Calculated properties

O$_4$ScV$_2$ in Cmmm was studied in r²SCAN, where its energy of formation equals -2.8 eV per atom.
Within r²SCAN+rVV10, Bi$_2$HgLa in P4/mmm is found to have an elongation of the equilibrium shape of 1, a flatness of the equilibrium shape of 1, a share of the equilibrium shape on its main form of face of 27 %, a mean surface energy of the equilibrium shape of 0.71 J/m², a formation energy of a 5 nm particle of -0.487 eV per atom and a sphericity of the equilibrium shape of 0.97.
SnIrO4 in Cmmm was studied in r²SCAN, where its density equals 9.04 g/cm³, its energy above competing phases equals 94 meV/atom, its cohesive energy equals 4.94 eV/atom and its states at Fermi level equals 0.14 per eV per atom.
Within r²SCAN+rVV10, the (10$\bar{1}$) facet of Al$_{16}$Li$_{16}$Se$_{39}$Zn$_8$ in P1 (remark: perhaps lowered by a distortion) is found to have a surface energy of 0.7 J/m².